Computed values

| compound | system | method | remark | initial mean ICOHP of intact Rh–Rh backbonds, surface Rh later bonded to 1 added I [eV] | mean ICOHP per intact Rh–Rh back bond in the modified surface, surface Rh carrying 1 added I [eV] |
|---|---|---|---|---|---|
| initially clean Rh(111) after adsorption of 1.3 I atoms per nm² | cell area 0.75 nm² | r2SCAN+rVV10 | from a provisional projection; its electronic state is in doubt; r2SCAN+rVV10's magnetism here may be an artefact | -1.27 | -1.19 |